Calculated properties

r²SCAN predicts that thortveitite-type In₂Si₂O₇ (-0.8% axial strain in the [010] direction) has a min. optical phonon freq. at Γ (imag. as negative) of 110.1 1/cm, a mean clamped-ion dielectric constant of 3.223 and a directionally averaged long-wavelength refractive index of 1.795.